Calculated properties

Crystal & Symmetry & Case & Method & Result \\
\hline
(0001)-oriented Al$_{2}$MgSe$_{4}$ surface & R$\bar{3}$m, No. 166 & - & r2SCAN+rVV10 & surface energy γ 0.12 J/m² \\
Fe2Co3Ga & P-3m1 & - & r2SCAN meta-GGA & density 8.68 g/cm3; energy relative to the most stable decomposition products 5 meV per atom; cohesive energy 4.64 eV atom⁻¹; electronic DOS g(E$_{F}$) 0.19 per eV per atom \\
Ga$_{2}$Be$_{4}$Th$_{5}$Si$_{5}$ & P$\bar{3}$m1, No. 164 & - & r2SCAN meta-GGA & heat of formation -0.60 eV atom⁻¹ \\
Sn$_{2}$Hf$_{4}$N$_{3}$ & R$\bar{3}$m, No. 166 & - & r2SCAN meta-GGA & equilibrium crystal shape (ECS) elongation 1; Wulff shape flatness 1.01; largest {hkl} Wulff area fraction 34 %; average surface energy γ$_{avg}$ of the Wulff particle 1.15 J/m²; formation energy at a particle size of 5 nm -1.065 eV atom⁻¹; sphericity of the Wulff shape 0.91 \\
ZnMo2O7 & P21/c & - & an optimally tuned hybrid with spin-orbit coupling & calculated energy band gap 5.83 eV \\
Nb$_{2}$TaRbO$_{8}$ & P1, No. 1 & - & r2SCAN+rVV10 & shear elastic modulus 69 GPa; Young's modulus 179 GPa \\
Ge$_{5}$O$_{8}$ & P2$_{1}$/c, No. 14 & - & r2SCAN meta-GGA & heat of formation -1.64 eV atom⁻¹ \\
V2B5 & P6/mmm & - & r2SCAN meta-GGA & density 4.83 g/cm3; energy relative to the most stable decomposition products 52 meV per atom; cohesive energy 6.34 eV atom⁻¹; electronic DOS g(E$_{F}$) 0.37 per eV per atom \\
(10$\bar{1}$1)-oriented AcSi$_{2}$ surface & P6/mmm, No. 191 & - & r2SCAN+rVV10 & work function φ 3.58 eV \\
trirutile Fe$_{2}$TeO$_{6}$ & - & - & r2SCAN+rVV10 & magnetic moment 0.00 μB/atom \\
(100)-oriented W$_{2}$TaKTe$_{3}$ surface & P2$_{1}$/m, No. 11 & - & r2SCAN+rVV10 & work function φ 4.14 eV \\
omeiite (OsAs$_{2}$) & Pnnm, No. 58 & - & r2SCAN+rVV10 & incompressibility 186 GPa \\
GaHgF$_{5}$ & C2/c, No. 15 & - & DD-RSH-CAM with spin-orbit coupling & calculated energy band gap 7.63 eV \\
Mg11PdZr6O24 & Cm & - & r2SCAN meta-GGA & atomic volume 12.9 Å^3/atom \\
TiB2O5 & Pbcn & (010) surface & r2SCAN meta-GGA & surface energy γ 0.67 J/m² \\
LiSc$_{7}$AlN$_{4}$H$_{7}$F$_{20}$ & P1, No. 1 & - & r2SCAN meta-GGA & incompressibility 37 GPa \\